Simulation summary

Compound & Space group & Case & Method & Remark & Voronoi atomic spin population ρ [electrons] \\
\hline
silicon & - & native Si interstitial next to a substitutional Sb atom, charge 0, spin 1/2, about Cs symmetry, nucleus: Si with 3 Si at 2.30 to 2.34 Å and 1 Sb at 2.45 Å, part of the defect, 2.45 Å from the atom with the most spin & DD-PBE0 on HSE06 geometries & - & 0.009 \\
beta-Ga2O3 & C2/m & C on O's site next to interstitial H, charge 0, spin 1/2, on the O site with 3 Ga at a mean 1.91 Å, about Cs symmetry, nucleus: C with 1 H at 1.08 Å and 3 Ga at 1.91 to 2.09 Å, part of the defect and with the most spin & r²SCAN on HSE06 geometries & this charge is never the stable one & 0.607 \\